Task: estimate the DSH result for rhombohedral BiAlO₃.
Answer: theoretical VBM–CBM gap 4.89 eV